## Ti₈K₂O₁₇ (space group C2/m)
DFT (r2SCAN) results
valence-band separation E_v1 − E_v2: 0.00 eV

## aluminum orthoarsenate (space group P3₁21)
DFT (r2SCAN) results
valence-band separation E_v1 − E_v2: 0.00 eV

## ordered LiBa₀.₅Ca₀.₅P (space group P3̄m1)
DFT (r2SCAN) results
valence-band separation E_v1 − E_v2: 0.18 eV

## AgBaAsTe₃ (space group P2₁/m)
r²SCAN+rVV10 results
valence-band separation E_v1 − E_v2: 0.30 eV

## C₃H₅N₃S (space group P2₁/c)
r²SCAN+rVV10 results
valence-band separation E_v1 − E_v2: 0.00 eV

## Bi₂AcRb₃Se₆ (space group C2/m)
r²SCAN+rVV10 results
valence-band separation E_v1 − E_v2: 0.00 eV

## C₈HN₄O₂Rb (space group P2₁/c)
r²SCAN+rVV10 results
valence-band separation E_v1 − E_v2: 0.00 eV

## PaAgTl₂S₄ (space group P2/m)
r²SCAN+rVV10 results
valence-band separation E_v1 − E_v2: 0.45 eV

## Sr2PbV2O8 (space group R3m)
DFT (r2SCAN) results
valence-band separation E_v1 − E_v2: 0.15 eV

## La2H2ICl3 (space group P3m1)
r²SCAN+rVV10 results
valence-band separation E_v1 − E_v2: 0.00 eV

## C₈H₂₄N₄P₄ (space group I4₁/a)
r²SCAN+rVV10 results
valence-band separation E_v1 − E_v2: 0.06 eV

## C₅H₇NO (space group P2₁/c)
r²SCAN+rVV10 results
valence-band separation E_v1 − E_v2: 0.00 eV